{"compound": "separation of gas-phase B(OH) into neutral B and OH fragments", "method": "B2GP-PLYP-D3(BJ)//ωB97X-D3(BJ)", "remark": "not checked against measurements", "ΔE_diss(0 K) [eV]": 6.68}
{"compound": "supported Co_6 cluster on bare RuO2(110)", "system": "unreacted adsorbed state", "method": "GGA-PBEsol", "remark": "the same calculation in r2SCAN+rVV10 missed its lab check; the slab's magnetism may be an artefact", "energy of the heaped or upright form less the flat-lying form [eV]": -0.11}
{"compound": "cluster of 6 Rh atoms on a MoS2 monolayer", "system": "unreacted adsorbed state", "method": "GGA-PBEsol", "remark": "the same calculation in r2SCAN+rVV10 missed its lab check; the flat form isn't level", "energy of the heaped or upright form less the flat-lying form [eV]": -0.39}
{"compound": "Al adatom on Al-terminated D513 Cu2Al3(0001)", "system": "ideal truncation of the bulk crystal", "method": "RPBE", "remark": "the same calculation in r2SCAN missed its lab check on pure metals' adatoms; another, rearranged cut of this plane is lower; this ideal face wouldn't be stable in equilibrium", "migration energy Em [eV]": 0.78}